Ge(TeO3)2 in P21/c, temperature: 300
functional: PBEsol
κ_lat,c (300 K, BTE, PBEsol): 4.96 W/mK

pretulite (scandium phosphate), temperature: 300, grain: 20
functional: PBEsol
κ_lat,c (300 K, BTE, PBEsol): 21.15 W/mK

wolframite-type MgWO4 in P2/c, temperature: 300, grain: 20
functional: PBEsol
κ_lat,c (300 K, BTE, PBEsol): 9.54 W/mK

half-Heusler PtTiGe, temperature: 300
functional: PBEsol
κ_lat,c (300 K, BTE, PBEsol): 27.53 W/mK

BaSb2O6 in P-31m, temperature: 300
functional: PBEsol
κ_lat,c (300 K, BTE, PBEsol): 3.56 W/mK

tetragonal strontium magnesium tungstate, temperature: 300
functional: PBEsol
κ_lat,c (300 K, BTE, PBEsol): 2.22 W/mK

ZnNa2S2 in Ibam, temperature: 300, grain: 20
functional: PBEsol
κ_lat,c (300 K, BTE, PBEsol): 1.07 W/mK

MgAg2SiTeS3 in Cm, temperature: 300
functional: PBEsol
κ_lat,c (300 K, BTE, PBEsol): 0.56 W/mK

In5CuSe4S4 in P-42m, temperature: 300
functional: PBEsol
κ_lat,c (300 K, BTE, PBEsol): 2.88 W/mK

In2TeSe2 in I41md, temperature: 300
functional: PBEsol
κ_lat,c (300 K, BTE, PBEsol): 0.52 W/mK

half-Heusler TiNiSn in F-43m, temperature: 300, grain: 20
functional: PBEsol
κ_lat,c (300 K, BTE, PBEsol): 17.33 W/mK
observed: thermal conductivity 7 W/(m K) (half-Heusler, 298 K, cast, total)

SnTi3Ca4Si4O20 in P-1, temperature: 300
functional: PBEsol
κ_lat,c (300 K, BTE, PBEsol): 2.13 W/mK